| crystal | symmetry | system | method | remark | result |
|---|---|---|---|---|---|
| Mn5Al8 | R3m, #160 | substitutional germanium impurity at the aluminum site (next to 9 Al and 3 Mn), site fraction 1/16 | DFT-r2SCAN | doubtful | electronic density of states near the Fermi level (within about 0.4 eV) 0.530 states/eV per atom; spin polarization near the Fermi level -21.94 %; M_tot per cell 15.09 μB; largest local magnetic moment (spin contribution) 2.482 μB |
| SrHSBr | P63mc, #186 | (11-20) slab, film thickness 11.7 Å | DFT-r2SCAN | - | electron affinity (EA) 1.70 eV |
| K4RuN6O12 | R-3, #148 | neutral vacant potassium site (site 1 of 2), 46-atom simulation cell | revTPSS | doubtful | M_tot per cell 0.314 μB; largest local magnetic moment (spin contribution) 0.288 μB |
| MgPd14Sb | P4/mmm, #123 | substitutional platinum impurity at the palladium site (site 1 of 5), site fraction 1/28 | WC | - | electronic density of states near the Fermi level (within about 0.4 eV) 1.192 states/eV per atom |